Simulation summary

According to r2SCAN meta-GGA, Pb3Si2O7 (R-3c) has an average net Bader charge per Pb atom of 1.41 e, an average net Bader charge per Si atom of 3.30 e and an average net Bader charge per O atom of -1.55 e.
At the r²SCAN+U+rVV10 level, Al2FeBr8 (C2/m) shows a V/N of 30.1 Å³ per atom.
At the r²SCAN shifted to the HSE06 gap level, Pu2BiK3O9 (Cm) shows a calculated onset–gap separation (E_onset − E_gap) of 0.18 eV, a lowest photon energy with direct absorption coefficient α_dir ≥ 10 μm⁻¹ of 2.27 eV, an α_direct at λ = 589 nm of 0.00 per μm and a limiting efficiency of a 0.5-micrometre-thick solar cell based on the direct absorption spectrum of 16.9 %.
At the r²SCAN+U level, YTiP2O8 (C2) shows a Curie–Weiss θ of -0.38 K.
At the r²SCAN+rVV10 level, EuPSe3 (P2_1/c) shows an electric field gradient V_zz at Eu of -4.07 ×10²¹ V/m², a quadrupole asymmetry parameter for europium of 0.70, a magnitude of the Eu quadrupole coupling constant of 88.9 MHz, a Eu NQR frequency ν_NQR (highest line) of 24.7 MHz, an electric field gradient V_zz at P of 0.49 ×10²¹ V/m² and a quadrupole asymmetry parameter for phosphorus of 0.77.
According to r2SCAN meta-GGA, SnCoYLa2 (P4/mmm) has a reflectance at 450 nm of 46 %, a reflectance at 550 nm of 47 %, a reflectance at 633 nm of 48 % and a reflectance at 650 nm of 48 %.
According to r2SCAN meta-GGA, KPtGe2 (Cmcm) has a Pt-5d N(E_F) per eV per Pt atom of 0.26, a Ge-4s N(E_F) per eV per Ge atom of 0.051 and a Ge-4p N(E_F) per eV per Ge atom of 0.45.
At the r2SCAN meta-GGA level, CuCo2FeN (P4/mmm) shows an ε_2^inter(0.5 eV) of 26, an ε_2^inter(0.75 eV) of 31, an ε_2^inter(1 eV) of 29, an ε_2^inter(1.25 eV) of 23, an ε_2^inter(1.5 eV) of 15 and an ε_2^inter(2 eV) of 16.
According to r²SCAN+rVV10, PdAgCsCl6 (P312) has a V/N of 31.8 Å³ per atom.
At the r2SCAN meta-GGA level, Co3Fe (P2_1/m) shows a formation energy per atom of -0.07 eV per atom.
According to r2SCAN meta-GGA, In2MgLa3 (P-3m1) has an ε_2^inter(0.5 eV) of 40, an ε_2^inter(0.75 eV) of 29, an ε_2^inter(1 eV) of 37, an ε_2^inter(1.25 eV) of 36, an ε_2^inter(1.5 eV) of 31 and an ε_2^inter(2 eV) of 23.
At the r2SCAN meta-GGA level, Ga3AuLa4 (Pmm2) shows a plasma energy of 2.44 eV, a Fermi-surface rms average of v_F of 2.86 ×10⁵ m/s, a product of resistivity and mean free path of 26.6 ×10⁻¹⁶ Ω m², a minimum plasma frequency of 1.96 eV, a largest intraband plasma frequency of 2.82 eV and a product of resistivity and electron mean free path along the most favourable axis of 20.2 ×10⁻¹⁶ Ω m².
According to r²SCAN+U+rVV10, MnCo2O6 (Cmce) has a spin splitting between the valence band edges of 0.09 eV and a conduction band edge splitting ΔE_c between spin channels of 0.22 eV.
According to r2SCAN meta-GGA, Sr2CuMnO3S (P4/nmm) has a sulfur 3p occupation number per atom of 5.2 and an occupied S 3p band center relative to the Fermi level of -3.91 eV.
According to r2SCAN meta-GGA, Co3Nb (R-3m) has a plasma energy of 3.03 eV, a Fermi-surface rms average of v_F of 2.48 ×10⁵ m/s, a product of resistivity and mean free path of 17.1 ×10⁻¹⁶ Ω m², a minimum plasma frequency of 2.78 eV, a largest intraband plasma frequency of 3.14 eV and a product of resistivity and electron mean free path along the most favourable axis of 16.6 ×10⁻¹⁶ Ω m².
According to r²SCAN+U, Pu2NaF6 (I4/mmm) has an electric field gradient V_zz at Na of 0.14 ×10²¹ V/m², a quadrupole asymmetry parameter for sodium of 0.40, a magnitude of the Na quadrupole coupling constant of 0.343 MHz and a Na NQR frequency ν_NQR (highest line) of 0.176 MHz.
At the r2SCAN meta-GGA level, Cu4TlSe3 (P4/mmm) shows an average net Bader charge per Tl atom of 0.60 e, an average net Bader charge per Cu atom of 0.41 e and an average net Bader charge per Se atom of -0.74 e.
At the r²SCAN+U level, WCrInO6 (P-31c) shows a V/N of 11.4 Å³ per atom.
At the r²SCAN+U level, tetragonal spinel Cr2FeO4 shows a formation energy per atom of -2.17 eV per atom. When Cr2FeO4 (chromite, Fd-3m) is measured, the formation enthalpy is -1444.7 kJ/mol, or -2.139 eV/atom (298 K).
At the r2SCAN meta-GGA level, Zr5AsP4 (Immm) shows a resistivity–mean free path product along the worst axis of 13.6 ×10⁻¹⁶ Ω m².
According to r²SCAN+rVV10, Tl2KCs3Br6 (C2/m) has a V/N of 40.9 Å³ per atom.
At the r2SCAN meta-GGA level, CuPd2Hf3 (P4/mmm) shows a formation energy per atom of -0.43 eV per atom.
At the r2SCAN meta-GGA level, InZn2Sr4 (R-3m) (remark: metallic, and in good metals electrons carry most of the heat) shows a K/μ of 1.60, a compressional wave velocity of 3.09 km s⁻¹, a shear-wave speed c_s of 1.80 km s⁻¹, an average sound velocity of 2.00 km s⁻¹, a θ_Debye of 182 K and a minimum lattice thermal conductivity κ_min of 0.35 W/m·K.
According to r2SCAN meta-GGA, SnSc2K2O6 (C2/m) has an electron effective mass m_n* (density of states) of 0.59 mₑ, an effective density of states in the conduction band at room temperature of 1.1e+19 per cm³, a ΔE to next CB of 1.04 eV, an effective hole mass of 3.5 mₑ, a hole DOS effective mass of 5.6 mₑ and a valence-band effective DOS at room temperature of 3.3e+20 per cm³.
According to r²SCAN+rVV10, Bi8Zn3Ba4 (P-4m2) has a NN Zn–Bi separation of 2.72 angstrom, a first-neighbor distance r(Bi–Bi) of 3.28 angstrom and a NN Ba–Bi separation of 3.54 angstrom.
According to r2SCAN meta-GGA, VAmSr2O6 (Fm-3m) has an ε_2^inter(0.5 eV) of 19, an ε_2^inter(0.75 eV) of 17, an ε_2^inter(1 eV) of 6.5, an ε_2^inter(1.25 eV) of 3.6, an ε_2^inter(1.5 eV) of 3.2 and an ε_2^inter(2 eV) of 0.99.
At the r2SCAN meta-GGA level, GaZnBa (Cmce) shows a V/N of 28.7 Å³ per atom.
At the r²SCAN+rVV10 level, K2S3 (Cmc2_1) shows an average net Bader charge per K atom of 0.81 e and an average net Bader charge per S atom of -0.54 e.
According to r2SCAN meta-GGA, Cu3FeS4 (P-43m) has an ε_1 at 633 nm of 3.7 and an ε_2 at 633 nm of 9.7.
According to r2SCAN meta-GGA, CuHF3 (P2_1/c) has a formation energy relative to the convex hull of 25 meV atom⁻¹, a cohesive energy E_c of 3.51 eV per atom and a D_calc of 3.89 g/cm³.
At the r²SCAN + SOC level, ScTlS2 (R-3m) shows a hole-band spin splitting of 0.00 meV, a valence-band linear Rashba/Dresselhaus spin-splitting coefficient of 0.00 eV Å, a conduction-electron spin splitting of 0.00 meV and a spin-splitting coefficient α for conduction electrons of 0.00 eV Å.
At the r²SCAN+rVV10 level, Ta10TeSe3 (P4mm) shows a plasma energy of 3.33 eV, a Fermi-surface rms average of v_F of 3.65 ×10⁵ m/s, a product of resistivity and mean free path of 17.4 ×10⁻¹⁶ Ω m², a minimum plasma frequency of 1.34 eV, a largest intraband plasma frequency of 3.97 eV and a product of resistivity and electron mean free path along the most favourable axis of 12.4 ×10⁻¹⁶ Ω m².